We ran r²SCAN on Y$_{2}$RhGa (P4/mmm) (remark: metallic, and in good metals electrons carry most of the heat) and found that its bulk/shear modulus ratio is 2.54, its longitudinal sound velocity v$_{L}$ is 4.43 km/s, its shear wave velocity is 2.25 km/s, its average sound velocity is 2.52 km/s, its θ$_{D}$ is 271 K and its amorphous limit of the lattice thermal conductivity is 0.64 W m⁻¹ K⁻¹.
We ran r²SCAN on Ti$_{4}$PSe$_{5}$ (C2/m) (remark: metallic, and in good metals electrons carry most of the heat) and found that its bulk/shear modulus ratio is 1.46, its longitudinal sound velocity v$_{L}$ is 5.07 km/s, its shear wave velocity is 3.03 km/s, its average sound velocity is 3.36 km/s, its θ$_{D}$ is 369 K and its amorphous limit of the lattice thermal conductivity is 0.84 W m⁻¹ K⁻¹.
We ran r2SCAN+U on NiMn$_{2}$SnO$_{6}$ (P1) and found that its bulk/shear modulus ratio is 2.44, its longitudinal sound velocity v$_{L}$ is 6.87 km/s, its shear wave velocity is 3.53 km/s, its average sound velocity is 3.96 km/s, its θ$_{D}$ is 534 K and its amorphous limit of the lattice thermal conductivity is 1.6 W m⁻¹ K⁻¹.
We ran r²SCAN on Cu5S4 (I-42m) (remark: metallic, and in good metals electrons carry most of the heat) and found that its bulk/shear modulus ratio is 3.06, its longitudinal sound velocity v$_{L}$ is 5.07 km/s, its shear wave velocity is 2.42 km/s, its average sound velocity is 2.72 km/s, its θ$_{D}$ is 319 K and its amorphous limit of the lattice thermal conductivity is 0.86 W m⁻¹ K⁻¹.
We ran r²SCAN on HfV$_{3}$C$_{2}$As$_{2}$ (P3m1) (remark: metallic, and in good metals electrons carry most of the heat) and found that its bulk/shear modulus ratio is 1.55, its longitudinal sound velocity v$_{L}$ is 6.77 km/s, its shear wave velocity is 3.99 km/s, its average sound velocity is 4.42 km/s, its θ$_{D}$ is 564 K and its amorphous limit of the lattice thermal conductivity is 1.5 W m⁻¹ K⁻¹.
When MgZn2-type ScFe$_{2}$ is calculated with r²SCAN (remark: metallic, and in good metals electrons carry most of the heat), the bulk/shear modulus ratio is 2.06, the longitudinal sound velocity v$_{L}$ is 5.58 km/s, the shear wave velocity is 3.03 km/s, the average sound velocity is 3.38 km/s, the θ$_{D}$ is 412 K and the amorphous limit of the lattice thermal conductivity is 1.1 W m⁻¹ K⁻¹.
We ran r²SCAN on FePt$_{5}$Ag$_{2}$ (I4/mmm) (remark: metallic, and in good metals electrons carry most of the heat) and found that its bulk/shear modulus ratio is 2.93, its longitudinal sound velocity v$_{L}$ is 4.15 km/s, its shear wave velocity is 2.01 km/s, its average sound velocity is 2.26 km/s, its θ$_{D}$ is 270 K and its amorphous limit of the lattice thermal conductivity is 0.73 W m⁻¹ K⁻¹.
We ran r²SCAN on Ni5B16 (Pmma) (remark: metallic, and in good metals electrons carry most of the heat) and found that its bulk/shear modulus ratio is 1.55, its longitudinal sound velocity v$_{L}$ is 9.68 km/s, its shear wave velocity is 5.70 km/s, its average sound velocity is 6.32 km/s, its θ$_{D}$ is 968 K and its amorphous limit of the lattice thermal conductivity is 3.1 W m⁻¹ K⁻¹.
We ran r²SCAN on DyNiBi (F$\bar{4}$3m) and found that its bulk/shear modulus ratio is 1.61, its longitudinal sound velocity v$_{L}$ is 3.91 km/s, its shear wave velocity is 2.28 km/s, its average sound velocity is 2.53 km/s, its θ$_{D}$ is 269 K and its amorphous limit of the lattice thermal conductivity is 0.60 W m⁻¹ K⁻¹.
We ran r²SCAN on Ba8In6O17 (C2/m) and found that its bulk/shear modulus ratio is 2.35, its longitudinal sound velocity v$_{L}$ is 4.67 km/s, its shear wave velocity is 2.44 km/s, its average sound velocity is 2.73 km/s, its θ$_{D}$ is 311 K and its amorphous limit of the lattice thermal conductivity is 0.78 W m⁻¹ K⁻¹.
When ordered BeTe$_{0.5}$Se$_{0.5}$ (I$\bar{4}$2d) is calculated with r²SCAN, the bulk/shear modulus ratio is 1.39, the longitudinal sound velocity v$_{L}$ is 5.33 km/s, the shear wave velocity is 3.23 km/s, the average sound velocity is 3.57 km/s, the θ$_{D}$ is 392 K and the amorphous limit of the lattice thermal conductivity is 0.90 W m⁻¹ K⁻¹.
We ran r²SCAN on NbNiSi$_{2}$ (P4/nmm) (remark: metallic, and in good metals electrons carry most of the heat) and found that its bulk/shear modulus ratio is 1.48, its longitudinal sound velocity v$_{L}$ is 7.46 km/s, its shear wave velocity is 4.45 km/s, its average sound velocity is 4.92 km/s, its θ$_{D}$ is 612 K and its amorphous limit of the lattice thermal conductivity is 1.6 W m⁻¹ K⁻¹.